First-principles data

Task: estimate the RPBE result for Ta2NbSi6 (001) (C222, No. 21) (thickness t = 19.7 Å).
Answer: density of states N(E) averaged over approximately EF ± 0.2 eV 0.565 states/eV per atom

Q: What does PBE give for InGaP2 (11-20) (R-3m, No. 166) (thickness t = 7.6 Å)?
A: The density of states N(E) averaged over approximately EF ± 0.2 eV is 0.286 states/eV per atom.

Q: What does WC give for a (001)-oriented film of lanthanum monotelluride (LaTe) (thickness t ≈ 10 Å)?
A: The density of states N(E) averaged over approximately EF ± 0.2 eV is 0.534 states/eV per atom.

Task: estimate the rev-vdW-DF2 result for WGeSi (110) (I4mm, No. 107) (thickness t = 4.6 Å).
Answer: density of states N(E) averaged over approximately EF ± 0.2 eV 0.921 states/eV per atom

Q: What does WC give for a (010) film of ZrSi (about 8 Å thick, with Al for the outermost Si)?
A: The density of states N(E) averaged over approximately EF ± 0.2 eV is 0.839 states/eV per atom.

Q: What does PBE give for W3Ni (111) (Pm-3m, No. 221) (thickness t = 4.5 Å)?
A: The density of states N(E) averaged over approximately EF ± 0.2 eV is 1.118 states/eV per atom.

Task: estimate the PBEsol result for Heusler MnNi2Sb (110) (thickness t = 6.3 Å).
Answer: density of states N(E) averaged over approximately EF ± 0.2 eV 0.709 states/eV per atom, spin polarization near EF -13.84 % and largest on-site spin moment 3.667 Bohr magnetons

Q: What does PBEsol give for the (11-20) surface of LaCuO3 (R-3c) (5.5 Å film)?
A: The density of states N(E) averaged over approximately EF ± 0.2 eV is 0.593 states/eV per atom.

Q: What does PBE give for Ti3Se4 (0001) (P63/m, No. 176) (thickness t = 3.6 Å)?
A: The density of states N(E) averaged over approximately EF ± 0.2 eV is 0.870 states/eV per atom.

Q: What does LDA give for a (001)-oriented film of chromium monoboride (CrB) (thickness t ≈ 7 Å) (remark: doubtful)?
A: The density of states N(E) averaged over approximately EF ± 0.2 eV is 1.042 states/eV per atom.

Task: estimate the LDA result for calcium acetylide (CaC2) (Cmcm, No. 63).
Answer: density of states N(E) averaged over approximately EF ± 0.2 eV 0.190 states/eV per atom

Task: estimate the revPBE result for L12 TiZn3 (111) (thickness t = 11.1 Å).
Answer: density of states N(E) averaged over approximately EF ± 0.2 eV 0.889 states/eV per atom